Calculated properties

## gaseous Cu(allyl), name: (allyl)copper
CCSD(T)//ωB97X-D3(BJ) results
remark: not checked against measurements
adiabatic EA: 0.62 eV
vertical detachment energy of the anion: 0.68 eV

## Ga substituting for Si near the Si3N4/Al0.25Ga0.75N interfaces on both polar faces, 2.8 Å into the amorphous Si3N4 from interface 2, the N face, (000-1), of Al0.25Ga0.75N against Si3N4, at a site bonded to 4 N
HISS results
remark: one site in one model; one charge is only metastable; the glass itself may hold the carrier; not converged with the cell's size; the same calculation in HSE06 missed its lab check
trap energy ET − EV for the -1/-2 transition, with respect to the Al0.25Ga0.75N valence band: 5.59 eV
trap energy ET − EV for the -1/-3 transition, with respect to the Al0.25Ga0.75N valence band: 5.28 eV
trap energy ET − EV for the -2/-3 transition, with respect to the Al0.25Ga0.75N valence band: 4.97 eV

## the reaction RuHCl(CO)3* + H* → RuCl(CO)3* + H2* on Al/Ru-terminated RuAl(110)
harmonic transition-state theory on rev-vdW-DF2 results
remark: this method missed its lab check on barriers; only an estimate, as no saddle converged
log10 of the forward reaction rate per site in s⁻¹ at unit coverages and 200 °C: 0.5
log10 of the forward reaction rate per site in s⁻¹ at unit coverages and 300 °C: 3.0
log10 of the forward reaction rate per site in s⁻¹ at unit coverages and 400 °C: 4.8
log10 of the reverse rate constant in s⁻¹ at 300 °C, per site at unit coverages: 1.9

## reactant-complex minimum on the gas-phase potential energy surface for the oxidative addition RuCl2(CO)2 + HI → RuHCl2I(CO)2, singlet
r2SCAN-D4//ωB97X-D3(BJ) results
remark: not checked against measurements
enthalpy relative to the separated reactants at 298 K: -55.3 kJ/mol